Calculated properties

rev-vdW-DF2 gives adsorbed cyclo[CH2CH2CH2CH2CH2CH2CHCH] on the Si-terminated PtSi(011) surface (axes b < a < c) a closest C(ads)–Si(surf) contact of 1.95 Å and a maximum C–C bond distance in the adsorbate of 1.57 Å.

rev-vdW-DF2 predicts that the CH2N adsorbate on the Si termination of hexagonal MoSi2(10-11) has a closest C(ads)–Si(surf) contact of 1.95 Å, a closest N(ads)–Si(surf) contact of 1.81 Å, a closest N(ads)–Mo(surf) contact of 2.24 Å, a C-H bond length of the adsorbed species of 1.10 Å and a C-N bond length of the adsorbed species of 1.48 Å.

rev-vdW-DF2 predicts that CHNH2* on the Si-terminated RhSi(011) surface (MnP structure type, axes b < a < c) has a closest C(ads)–Si(surf) contact of 1.86 Å, a C-H bond length of the adsorbed species of 1.09 Å, a C-N bond length of the adsorbed species of 1.33 Å and a maximum N-H bond length within the adsorbate of 1.03 Å.

rev-vdW-DF2 predicts that CH3C adsorbed on Sc/Si-terminated ScSi(010) (axes c < a < b) has a closest C(ads)–Si(surf) contact of 2.01 Å, a closest C(ads)–Sc(surf) contact of 2.22 Å, a closest H(ads)–Sc(surf) contact of 2.21 Å, a C–C bond length in the adsorbate of 1.51 Å and a maximum C-H bond length within the adsorbate of 1.15 Å.

rev-vdW-DF2 predicts that cyclo-[CH2CH2CH2CHCH] on Si-terminated NiSi2(111) has a closest C(ads)–Si(surf) contact of 1.96 Å and a maximum C–C bond distance in the adsorbate of 1.60 Å.

rev-vdW-DF2 predicts that CH2C(CH)N on (010)-oriented NiSi with a mixed Ni/Si terminating layer (crystal axes chosen so that b < a < c) has a closest C(ads)–Si(surf) contact of 1.86 Å, a closest C(ads)–Ni(surf) contact of 2.10 Å, a closest N(ads)–Si(surf) contact of 1.80 Å, a maximum C-H bond length within the adsorbate of 1.10 Å, a maximum C–C bond distance in the adsorbate of 1.48 Å and a C-N bond length of the adsorbed species of 1.42 Å.

rev-vdW-DF2 predicts that CHCHC(ads) on Si-terminated TiSi2(111), C54 phase has a closest C(ads)–Si(surf) contact of 1.83 Å, a closest C(ads)–Ti(surf) contact of 2.30 Å, a maximum C–C bond distance in the adsorbate of 1.44 Å and a C-H bond length of the adsorbed species of 1.10 Å.

rev-vdW-DF2 predicts that surface-bound CH3C(CH2)NH2 on silicon-terminated CoSi2(111) has a closest C(ads)–Si(surf) contact of 2.06 Å, a maximum C–C bond distance in the adsorbate of 1.49 Å and a C-N bond length of the adsorbed species of 1.32 Å.

r²SCAN+rVV10 predicts that W(CO)6 adsorbed on the clean, buckled-dimer Si(100)-p(2×2) surface (molecularly adsorbed at 0.85 per nm²) (remark: at best metastable, as a reacted form is lower in r2SCAN+rVV10) has a shortest bond length between an C atom of the adsorbate and an Si atom of the surface of 1.96 Å, a shortest bond length between an O atom of the adsorbate and an Si atom of the surface of 1.83 Å, a largest adsorption-induced change in C-O bond length of 0.168 Å and a largest adsorption-induced change in W-C bond length of 0.107 Å.

rev-vdW-DF2 gives surface-bound CNH2 on silicon-terminated tetragonal WSi2(112) a closest C(ads)–Si(surf) contact of 1.84 Å, a closest C(ads)–W(surf) contact of 2.41 Å, a C-N bond length of the adsorbed species of 1.39 Å and a N-H bond length of the adsorbed species of 1.02 Å.

rev-vdW-DF2 gives CH3CHCHC adsorbed on Si-terminated TiSi(210) (axes b < c < a) a closest C(ads)–Si(surf) contact of 1.90 Å, a closest C(ads)–Ti(surf) contact of 2.07 Å, a maximum C–C bond distance in the adsorbate of 1.50 Å and a C-H bond length of the adsorbed species of 1.10 Å.

rev-vdW-DF2 gives surface-bound CHCHC on silicon-terminated TaSi2(10-12) (remark: the surface itself rearranges) a closest C(ads)–Si(surf) contact of 1.87 Å, a closest C(ads)–Ta(surf) contact of 2.20 Å, a C–C bond length in the adsorbate of 1.42 Å and a C-H bond length of the adsorbed species of 1.10 Å.

rev-vdW-DF2 predicts that CCN on the silicon-terminated IrSi(011) surface, Miller index referred to axes b < a < c has a closest C(ads)–Si(surf) contact of 1.87 Å, a closest C(ads)–Ir(surf) contact of 2.16 Å, a closest N(ads)–Si(surf) contact of 1.89 Å, a C–C bond length in the adsorbate of 1.35 Å and a C-N bond length of the adsorbed species of 1.22 Å.

rev-vdW-DF2 predicts that CNH2 adsorbed on Si-terminated HfSi(210) (axes b < c < a) has a closest C(ads)–Si(surf) contact of 1.89 Å, a closest C(ads)–Hf(surf) contact of 2.16 Å, a closest N(ads)–Hf(surf) contact of 2.32 Å, a C-N bond length of the adsorbed species of 1.44 Å and a N-H bond length of the adsorbed species of 1.02 Å.

rev-vdW-DF2 predicts that surface-bound CH2 on silicon-terminated Mo5Si3(110) has a closest C(ads)–Si(surf) contact of 1.92 Å and a C-H bond length of the adsorbed species of 1.10 Å.

rev-vdW-DF2 predicts that CH3CCC(CH3)O on CsCl-type RuSi(110) terminated by both Ru and Si has a closest C(ads)–Si(surf) contact of 1.88 Å, a closest C(ads)–Ru(surf) contact of 2.13 Å, a closest O(ads)–Si(surf) contact of 1.79 Å, a maximum C–C bond distance in the adsorbate of 1.51 Å and a C-O bond length of the adsorbed species of 1.32 Å.